BaAl2SiSn (P3m1) by DFT (LDA) => atomic volume 25.7 Å³/atom